formula	symmetry	system	functional	remark	result
H-terminated Si(111) (one H per surface Si) after addition of 3.5 HCl per nm²	-	recoil ejection of H from the surface, PKA: H with 1 H–Si bond to the surface, depth from topmost atom: 0.20 Å, direction: outward normal, cell: 1.15 nm², temperature: 0 K	r²SCAN molecular dynamics	this method missed its lab check on differences between elements' cohesive energies	critical recoil energy 4.24 eV; E_th(recoil)/E_removal(frozen atoms) 1.11
amorphous In-Ga-Zn oxide (In:Ga:Zn = 2:1:2)	-	In atom (neighbours O at 2.11, 2.13, 2.18, 2.20 and 2.24 Å; H at 1.90 Å; nearest metal Zn at 2.84 Å; 1.9 Å from the defect) at two interstitial H from a split H2 (charge 0; as one H on metal and a hydroxyl; the metals nearest to either H are In at 1.9 Å, Zn at 2.4 Å, Zn at 2.4 Å, Zn at 2.5 Å and Zn at 2.5 Å)	DFT-r2SCAN	not checked against measurements; a learned potential made the glass; with the core hole its sign may differ	In 1s binding energy shift in the initial-state approximation, relative to the In mean in the pristine film -0.38 eV; initial-state chemical shift of the In 1s XPS binding energy from the same atom's defect-free value -0.38 eV
polar orthorhombic (Pca21) ZrO₂ with Zn on 3.12% of the cation sites and Mo on 3.12% of the cation sites	-	at zero stress, one Zr₃₀ZnMoO₆₄ SQS realization, spatially uniform switching, roles of polar and spacer layers exchanged	DFT-PBEsol	not checked against measurements	relative energy of the reversed state (initial state = 0, dopants not redistributed) -0.9 meV per formula unit; c-axis spontaneous polarization, half the polarization change on switching 52.9 μC cm⁻²
amorphous tin zinc oxide (Sn:Zn = 1:2 in atomic ratio) with interstitial hydrogen	-	hydroxyl on Sn and Zn (O–metal distances 2.04 and 2.15 Å in that order), charge +1, closest O to H outside the hydroxyl at 1.72 Å	DFT-r2SCAN	a learned potential made the glass; this method's wavenumbers just missed their lab check	harmonic vibrational frequency of the O-H stretch 3425 1/cm; length of the O–H bond 0.978 Å; Bader charge of H 0.60 e
ZrO₂(1̄11) (monoclinic, hydroxylated, 4.5 bridging OH/nm²)	-	band of the Zr-O stretch of OH bonded to Zr (one mode per cell) at the reacting site after the step O-HfCl3* + H2O → O-HfCl2(OH)* + HCl (earlier: HfCl4 binds at O-H and loses Cl as HCl), A_cell = 1.3 nm²	rev-vdW-DF2	not checked against measurements; the product may have lower forms; less sure, as it couples to atoms that were held	IR band intensity per simulation cell (electric field along the surface normal) 45 km/mol
rock-salt MgO	-	Na dopant on a Mg site next to a Ti dopant on a Mg site, charge 0, spin 1/2, about Cs symmetry, nucleus: Ti with 6 O at 1.98 to 2.12 Å, part of the defect and with the most spin	r²SCAN on HSE06 geometries	not checked against measurements	e²qQ/h of ⁴⁷Ti 32.6 MHz
bare C54-phase TiSi₂(001)	-	surface Ti atom (bonded to 7 Si, and to O and C of the adsorbate; level with the adsorbate-free surface's top heavy atom) beside reacted Mo(CO)6 (split into C6MoO5 (on Si and Ti) and O (on Si and Ti)), surface coverage 0.64 nm⁻²	RPBE ΔSCF on r²SCAN+rVV10 geometries	its lab check passed, but had no case like this; the thin slab distorts; the surface is metastable, as it has a lower form; other products may be lower	binding energy offset of the titanium 2p3/2 photoemission peak from the substrate's own peak 0.63 eV
elementary step CHC(O)O* + O* → CC(O)O* + OH* on Ir(100)	-	-	harmonic transition-state theory on r²SCAN+rVV10//rev-vdW-DF2	the same calculation in rev-vdW-DF2 missed its lab check on barriers	common logarithm of the rate constant of the forward reaction in s⁻¹ per site, at 200 °C and unit coverages 6.0; common logarithm of the rate constant of the forward reaction in s⁻¹ per site, at 300 °C and unit coverages 7.2; common logarithm of the rate constant of the forward reaction in s⁻¹ per site, at 400 °C and unit coverages 8.0; log10 of the backward rate constant in site⁻¹ s⁻¹ at 300 °C and unit coverages 8.5
CH₃CHCHC(ads) on Rh(100)	-	-	r²SCAN+rVV10//rev-vdW-DF2	the same calculation in rev-vdW-DF2 missed its lab check	formation energy w.r.t. CH₄(g) + H₂(g) 2.92 eV
Ni1 Si1 (1 0 0) surface	No. 62	MnP-type structure, axes b < a < c, 15.3 Å slab, with a stepped cut in a cell of 6.49 × 6.49 Å at 118°, on one of the slab's two faces, for the outermost Si atom	DFT-r2SCAN	may depend on the slab's thickness	Bader charge 0.24 e; minimum Si-Ni distance 2.175 Å
amorphous indium gallium oxide with an atomic In:Ga ratio of 1:2	-	O atom (bonded to 1 In and 2 Ga; to 1 In and 3 Ga without the defect; 2.80 Å from the defect) at an O vacancy with one H 3.6 Å away (charge -1; as H on metal; the missing O was bonded to 1 In and 2 Ga; the metals nearest to the vacant site are In at 1.5 Å, Ga at 1.7 Å, In at 2.5 Å, Ga at 3.0 Å and Ga at 3.3 Å)	HSE06 on r²SCAN geometries	such values missed their lab check; a learned potential made the glass; metals trap two of the electrons, and in HSE06 such forms are almost never as stable as charge +1	NQCC C_Q for ¹⁷O 4.12 MHz
alpha-quartz SiO2	P3221	interstitial F, net spin 0 μB at charge +1 and 1 μB at charge 0, in a metastable form at charge 0	DFT-r2SCAN	the same atoms are lower as another defect; such energies were too low in their lab check	vertical optical emission energy, conduction band to defect, charge +1 before capture 2.57 eV; vertical photoionization energy for hole emission from charge state +1 4.04 eV
third transition state in the aqueous cleavage of the Si-O bond of Si(OH)3-OH by H2PO4⁻	-	3 further explicit waters, etchant at 1 mol/L, associative path; at this point: Si-O breaks	ωB97M-V/SMD//B3LYP-D4	-	Wiberg bond index (WBI) for the Si-O bond to the departing group 0.23; IAO charge on the central Si atom 1.90 e; IAO-derived partial atomic charge on the O being displaced -0.73 e
SiH3CH3 adsorbed on Si-terminated NbSi2(10-12) precovered with 7.8 CH3O per nm²	-	1.53 nm² cell	rev-vdW-DF2	this method missed its lab check on clean surfaces; the surface itself rearranges; an adsorbed state may be short-lived; it binds differently on the clean surface	ΔE_ads relative to the clean surface (positive = weaker adsorption) 0.61 eV
Hf1 O4 Si1	No. 141	Ti dopant on a Hf site next to a vacant Hf site, charge -1, spin 1/2, about C1 symmetry, nucleus: Hf with 8 O at 1.97 to 2.36 Å, 2.36 Å from the atom with the most spin	DFT-HSE06	this charge is never the stable one; the isotropic part lacks core polarization	¹⁷⁷Hf principal hyperfine coupling constant (smallest in magnitude) -12.1 MHz; ¹⁷⁷Hf principal hyperfine coupling constant (middle by magnitude) -12.3 MHz; ¹⁷⁷Hf principal hyperfine coupling constant (largest in magnitude) -13.5 MHz
bare zinc-blende ZnS(110)	-	Cl atom (bonded to 3 Zn of the surface) of reacted SiCl4 (split into Cl3Si (on S and Zn) and Cl (on Zn)), surface coverage 0.82 nm⁻²	r²SCAN ΔSCF on r²SCAN+rVV10 geometries	not checked against measurements; other products may be lower	E_B(Cl 2p3/2) − E_B(Cl 2p3/2, Cl bonded to Si in SiCl₄ gas) -2.00 eV; Cl 2p3/2 binding-energy shift excluding final-state relaxation, relative to Cl bound to Si in gaseous SiCl₄ 0.11 eV; final-state term of ΔBE(Cl 2p3/2) vs. gas-phase SiCl₄ (reference Cl bonded to Si) -2.11 eV
freestanding (110)-oriented rutile GeO₂ (P42/mnm) film 6 cation layers thick	-	Al-doped on Ge sites in a 2×1 cell, 2 Al and 1 O vacancy per 36 Å² cell, bare, dopants in the outermost cation layer	one-shot HSE06 on r²SCAN+rVV10 orbitals and geometries	not checked against measurements	solution energy (taking up corundum and giving off rutile GeO2) 0.237 eV per Al
a-In–Ga–Zn–O with cation ratio In:Ga:Zn = 1:2:1	-	O atom (bonded to 1 In and 3 Zn; 3.27 Å from the defect) at an O vacancy holding two H (charge +2; as one H on metal and a hydroxyl; the missing O was bonded to 2 In, 1 Ga and 1 Zn; nearest metals Zn at 2.0 Å, In at 2.2 Å, In at 2.3 Å, Ga at 2.5 Å and In at 3.4 Å)	HSE06 on r²SCAN geometries	such values missed their lab check; a learned potential made the glass	NQCC C_Q for ¹⁷O -2.53 MHz
aqueous-phase [Pb(C₃H₃O₄)(H₂O)₃]+	-	roughly square pyramidal, singlet, ligand bound by 2 carboxyl O, protonated at carboxyl O; ligand, in any protonation state: malonate	ωB97M-V/SMD//B3LYP-D4 with no outer waters	-	smallest Pb–O_carboxyl WBI 0.18; largest Wiberg bond index between Pb and a carboxyl O of the ligand 0.30; lowest Pb–OH2 Wiberg bond index 0.21; maximum Pb–OH₂ Wiberg bond index 0.23
gaseous GaH3(OMe2)	-	name: (dimethyl ether)trihydridogallium	G0W0@ωB97X-D3(BJ)//ωB97X-D3(BJ)	-	binding energy of occupied level 1 counted down from the HOMO, degenerate levels counted once 10.3 eV
sinoite (Si₂N₂O)	-	B dopant on a Si site next to O on the N site, charge -1, spin 1/2, about C1 symmetry, nucleus: Si with 1 O at 1.65 Å and 3 N at 1.69 to 1.75 Å, 3.07 Å from the atom with the most spin	PBEsol on HSE06 geometries	this charge is never the stable one; the isotropic part lacks core polarization	Fermi-contact hyperfine coupling a for silicon-29 -195 MHz; ²⁹Si anisotropic hyperfine parameter b (with A∥ = a + 2b) -5.96 MHz
gaseous Y(NEtMe)2(OH)	-	name: bis(ethylmethylamido)(hydroxo)yttrium	binary-encounter-Bethe (BEB) theory on Hartree-Fock orbitals with an ωB97M-V threshold	not checked against measurements	total electron ionization (EI) cross-section maximum 27.2 Å²; E(σ_max) for electron-impact ionization 76 eV
Os	No. 194	Bi_Os at the (0001) I2 stacking fault	DFT-r2SCAN	-	Bader charge on Bi at the site closest to the fault plane 0.55 e; d_min(Bi–X) at the site nearest the fault plane, X = any neighboring atom 2.814 Å; net atomic charge of Bi from Bader analysis, far from the fault 0.62 e; shortest bond length of Bi in the bulk-like region away from the fault 2.77 Å; defect relaxation volume away from the fault, in the bulk-like region 8.2 Å³
the reaction Al(C2H5)2(acac)* → Al(C2H5)2* + acac* on Al/Cu-terminated η2-CuAl(001) (axes b < c < a)	-	acac: acetylacetonate	RPBE//rev-vdW-DF2	this method puts whole depositions too far uphill	ΔE_rxn (species adsorbed separately) 0.32 eV